First-principles data

* Mg2AgGe in F-43m: PET-OMat-S (machine-learned potential) min. optical phonon freq. at Γ (imag. as negative) 65.96 1/cm
* AgCu2Sb in F-43m: DFT (PBEsol) min. optical phonon freq. at Γ (imag. as negative) 62.51 1/cm
* tetragonal Co₃Ni₂Si₁₀ in I4/mmm, No. 139: MACE-MPA-0 (machine-learned potential) min. optical phonon freq. at Γ (imag. as negative) 96.30 1/cm
* Mg5Cd2O7 in C2/m: SevenNet-0 (machine-learned potential) min. optical phonon freq. at Γ (imag. as negative) 108.7 1/cm
* orthorhombic InLuN₃Sc in Imm2, No. 44: PET-OMAD-S (machine-learned potential) min. optical phonon freq. at Γ (imag. as negative) 119.4 1/cm
* orthorhombic Al₃InNi₂ in Fmm2, No. 42: MACE-MPA-0 (machine-learned potential) min. optical phonon freq. at Γ (imag. as negative) 114.3 1/cm
* monoclinic CdS₃SeZn₃ in Cm, No. 8, +1.6% biaxial strain in the (001) plane: DFT (PBE) min. optical phonon freq. at Γ (imag. as negative) 53.73 1/cm, mean electronic dielectric constant ε_∞ 6.291, zero-frequency electronic refractive index (directional average) 2.508
* orthorhombic Al₄As₃P in Pmm2, No. 25: SevenNet-l3i5 (machine-learned potential) min. optical phonon freq. at Γ (imag. as negative) 84.50 1/cm
* monoclinic GeIrPt₃Si₃ in Pm, No. 6: MACE-MPA-0 (machine-learned potential) min. optical phonon freq. at Γ (imag. as negative) 38.82 1/cm
* trigonal BrNZn₂ in P3m1, No. 156, on the lattice of Zn2NI: PBE+D3(BJ) min. optical phonon freq. at Γ (imag. as negative) 67.46 1/cm
* monoclinic AlGa₂InSb₄ in Pm, No. 6: DFT-LDA min. optical phonon freq. at Γ (imag. as negative) 42.05 1/cm
* Ge3C in P21/m: GFN1-xTB (tight binding) min. optical phonon freq. at Γ (imag. as negative) -711.1 1/cm
* Ta2CuAl in Pmmm: PET-MAD-S 1.6 (machine-learned potential) min. optical phonon freq. at Γ (imag. as negative) 61.27 1/cm
* rock-salt TaC in Fm-3m, -2.4% biaxial strain in the (001) plane: DFT (PBE) min. optical phonon freq. at Γ (imag. as negative) 496.1 1/cm
* orthorhombic KO₆ScTi₂ in Amm2, No. 38: SevenNet-0 (machine-learned potential) min. optical phonon freq. at Γ (imag. as negative) -94.67 1/cm
* rhombohedral PbSi₆Sn in R3m, No. 160: DFT (PBE) min. optical phonon freq. at Γ (imag. as negative) 51.73 1/cm
* MgNi2In in Fm-3m, on the lattice of MgAg2In: DFT (PBE) min. optical phonon freq. at Γ (imag. as negative) -49.50 1/cm
* rhombohedral Al₂BiLaO₆ in R32, No. 155: MACE-MPA-0+D3(BJ) (machine-learned potential) min. optical phonon freq. at Γ (imag. as negative) -97.24 1/cm
* half-Heusler MnPtSn: r2SCAN meta-GGA min. optical phonon freq. at Γ (imag. as negative) 157.1 1/cm
* hexagonal La₂P₂TeZn in P-6m2, No. 187: PET-MAD-S 1.6 (machine-learned potential) min. optical phonon freq. at Γ (imag. as negative) 32.49 1/cm
* rhombohedral HgSeTeZn in R3m, No. 160: SevenNet-0 (machine-learned potential) min. optical phonon freq. at Γ (imag. as negative) 19.77 1/cm
* α-LiFeO2-type lithium indium oxide, -2% uniaxial strain along [001]: DFT (PBE) min. optical phonon freq. at Γ (imag. as negative) 134.9 1/cm
* cubic GaMn₃ in Pm-3n, No. 223: SevenNet-l3i5 (machine-learned potential) (remark: not the ground state) min. optical phonon freq. at Γ (imag. as negative) 105.0 1/cm
* rhombohedral InSSbTe₂ in R3m, No. 160: r2SCAN+rVV10 min. optical phonon freq. at Γ (imag. as negative) 32.89 1/cm
* NbTe₂ (niobium ditelluride), two-dimensional (2D) nanosheet: DFT (PBE) min. optical phonon freq. at Γ (imag. as negative) 90.48 1/cm
* tetragonal GeO₂Pb in P4mm, No. 99: DFT-LDA min. optical phonon freq. at Γ (imag. as negative) 83.87 1/cm
* rhombohedral Hf₄S₇Se in R3m, No. 160: PET-MAD-S 1.6 (machine-learned potential) min. optical phonon freq. at Γ (imag. as negative) 53.87 1/cm
* tetragonal AlNbO₄ (aluminum niobate) in P-4m2, No. 115: DFT (PBE) min. optical phonon freq. at Γ (imag. as negative) 49.84 1/cm
* AlIn3O6 in R3: SevenNet-0+D3(BJ) (machine-learned potential) min. optical phonon freq. at Γ (imag. as negative) 126.1 1/cm
* chalcopyrite MgP₂Sn: DFT (PBEsol) min. optical phonon freq. at Γ (imag. as negative) 80.41 1/cm
* KInH2O2 in Amm2: SevenNet-l3i5 (machine-learned potential) min. optical phonon freq. at Γ (imag. as negative) -349.0 1/cm
* rhombohedral BiSbTe₃ in R3m, No. 160, -2.25% biaxial strain in the (0001) plane, other dimensions held: CHGNet 0.3.0+D3(BJ) (machine-learned potential) min. optical phonon freq. at Γ (imag. as negative) 23.59 1/cm